DFT results

fluorine-terminated m-HfO2(-111) with a F surface density of 18.3 nm⁻², ligand transfer F* + AlCl(CH3)2 → Cl* + AlF(CH3)2, which hands Cl to a top Hf atom (originally bonded to 5 F and 3 O), 1.31 nm² surface cell
functional: r²SCAN+rVV10
remark: the starting site has a lower form; the surface is metastable, as it has a lower form
Cl-Hf separation at the saddle point (bond formed in the reaction): 3.34 Å
Al-F separation at the saddle point (bond formed in the reaction): 2.02 Å
r(Al-Cl) at the TS, bond broken: 2.84 Å
r‡(F-Hf), shorter of two cleaved bonds: 2.20 Å
F-Hf distance at the transition state, a bond that the reaction breaks, longer of two: 2.31 Å
lower bound on the imaginary-mode wavenumber of the transition state: 70 cm-1